Calculated properties

Calculations on the recoil ejection of Mg from the surface of initially bare MgO(100), then modified (O replaced by 2 F: 5.7 per nm²) (kick along the outward normal to the Mg atom, which has 1 Mg-O and 4 Mg-F bonds to the surface and lies 0.16 Å below the highest atom, 1.41 nm² cell at 0 K) with r2SCAN molecular dynamics (remark: not checked against measurements) yield an estimated outward kinetic energy of the ejected Mg atom after a recoil of 13.44 eV of 0.48 eV and an estimated outward kinetic energy of the ejected Mg atom after a recoil of 17.06 eV of 4.37 eV.